Calculated properties

An O atom (bonded to 2 Ga and 1 Zn; 3.92 Å from the defect) at interstitial H (charge +1; as a hydroxyl; nearest metals Ga at 2.4 Å, Ga at 2.4 Å, Ga at 2.7 Å, Ga at 2.8 Å and Ga at 3.2 Å) in amorphous multicomponent oxide with In, Ga and Zn cations in a mole ratio of 1:2:1 was studied in HSE06 on r2SCAN geometries (remark: such values missed their lab check; a learned potential made the glass; includes a lasting rearrangement of the glass), where its nuclear quadrupole coupling constant C_Q of ¹⁷O equals 6.20 MHz. A Zn atom (bonded to 4 O; 3.51 Å from the defect) at an O vacancy holding two H (charge 0; as two H on metals; the missing O was bonded to 4 In; nearest metals In at 2.3 Å, In at 2.6 Å, In at 2.6 Å, In at 2.8 Å and Zn at 3.0 Å) in amorphous In-Zn mixed oxide with a molar In-to-Zn ratio of 1:2 was studied in r2SCAN (remark: not checked against measurements; a learned potential made the glass; with the core hole its sign may differ), where its initial-state chemical shift of the Zn 1s binding energy from its mean in the defect-free film equals -0.05 eV and its initial-state contribution to the Zn 1s binding energy shift, referenced to the same atom with no defect present equals -0.05 eV. Within HSE06, wurtzite ZnO with substitutional Li on 8.33% of cations, charge-compensated by O vacancies on 4.17% of the O sublattice (σ = 0, monodomain, single SQS configuration, Zn$_{44}$Li$_{4}$O$_{46}$) (remark: not checked against measurements) is found to have an e33 of 1.13 C/m2, an e31 of -0.48 C/m2, an e15 of -0.39 C/m2 and a piezoelectric stress constant e$_{31}$,f of a clamped thin film of -1.01 C/m2. Within rev-vdW-DF2, *SiHF$_{3}$ → *SiHF$_{2}$ + *F over Mo(321) (remark: not checked against measurements) is found to have a surface reaction energy ΔE, each adsorbate in its own cell of -2.20 eV. TiO$_{2}$ (brookite, 8 f.u.) with Er-for-Ti substitution (×2) and O vacancy (×1) (fully optimized lattice, most stable atomic arrangement found) was studied in PBEsol (remark: the same calculation in r2SCAN+rVV10 missed its lab check; the brookite cell is partly reconstructed; these methods wrongly put other TiO2 phases below rutile; the brookite cell's phonons weren't tested), where its ΔE$_{tot}$ w.r.t. the rutile-type phase equals -150.1 meV per formula unit. An O atom (neighbours Ga at 1.85 Å (which has 4 O), Ga at 1.92 Å (4 O), Ga at 2.01 Å (5 O), Zn at 2.22 Å (4 O); 2.58 Å from the defect) at an O vacancy (charge +2; the missing O was bonded to 1 Ga and 3 Zn; nearest metals Ga at 2.1 Å, Zn at 2.2 Å, Zn at 2.2 Å, Zn at 2.2 Å and Ga at 3.0 Å) in amorphous Ga-Zn mixed oxide with a molar Ga-to-Zn ratio of 1:1 was studied in HSE06 on r2SCAN geometries (remark: such values missed their lab check; a learned potential made the glass; includes a lasting rearrangement of the glass; the sign means little, as η is near 1), where its nuclear quadrupole coupling constant C_Q of ¹⁷O equals -3.23 MHz and its EFG asymmetry parameter η equals 0.83. Within rev-vdW-DF2, surface-bound CHCN on silicon-terminated CoSi$_{2}$(111) is found to have a net Bader charge of the adsorbate of -1.39 e, a ΔΦ upon adsorption (1 adsorbate per 1.12 nm²) of -0.10 eV and a highest harmonic wavenumber of the adsorbate of 3027 1/cm. Within HSE06, near-interfacial V_O in an amorphous HfO$_{2}$/InGa$_{3}$Zn$_{2}$O$_{8}$ bilayer, both layers amorphous (0.9 Å from interface 2 in a-HfO$_{2}$, coordinated by 2 Hf and 1 Zn) (remark: one site in one model; shallow levels aren't counted; a lower structure may be missing) is found to have a thermodynamically stable charge state for all Fermi levels in the gap of amorphous InGa$_{3}$Zn$_{2}$O$_{8}$ of 2 e. Within r2SCAN, an O atom (bonded to 2 In and 1 Ga; 3.04 Å from the defect) at an O vacancy (charge 0; the missing O was bonded to 2 In and 2 Ga; nearest metals Ga at 1.8 Å, In at 1.9 Å, Ga at 2.2 Å, In at 2.7 Å and Ga at 3.3 Å) in amorphous In-Ga oxide (In:Ga = 3:1) (remark: not checked against measurements; a learned potential made the glass; it may ionize in a larger cell; with the core hole its sign may differ) is found to have an initial-state chemical shift of the O 1s binding energy from its mean in the defect-free film of -0.73 eV and an initial-state contribution to the O 1s binding energy shift, referenced to the same atom with no defect present of -0.16 eV. gaseous BMe(NMe3) (name: methyl(trimethylamine)boron) was studied in CCSD(T)//ωB97X-D3(BJ) (remark: not checked against measurements), where its vertical ionization potential equals 5.88 eV and its IE_ad equals 5.34 eV. Within HSE06 + transition-state theory with r2SCAN prefactors, O vacancy in amorphous In–Ga–O with a cation ratio In:Ga of 2:1 (180-atom supercell, sample 2) (remark: a learned potential made the glass; not checked against measurements; the highest saddle's energy is only estimated) is found to have an activation energy for defect diffusion (charge +2, 100–400 °C) of 1.27 eV and a log10 of the diffusion prefactor in cm²/s (charge +2, 100 to 400 °C) of -1.1. Within HSE06, a H$_\text{i}$-Al$_\text{Hf}$ pair in monoclinic HfO$_{2}$ (#14) (charge +1, spin 1/2, about C1 symmetry, nucleus: O with 3 Hf at 2.13 to 2.20 Å, with the most spin) (remark: a lower, rearranged state exists) is found to have an atomic p spin population ρ$_{p}$ (PAW sphere) of 0.625 electrons.